Calculated properties

Formula; Symmetry; Case; Method; Remark; Result
SnZn₂O₄; Pbam; -; HSE06@PBE; -; calculated smallest direct gap 3.068 eV
Ta₂LiKO₆; C2; -; GGA-PBEsol; -; volume 13.8 Å³ per atom
GaCuO₂; -; fluorine dopant on an oxygen site (FO) (site 3 of 4) in a sheet, 25% F substitution; DFT-LDA; doubtful; work function 4.97 eV
Pt3PdBi8; R-3; (0001) surface, 11.7 Å film; PET-OMat-S (machine-learned potential); -; surface energy 0.63 J/m²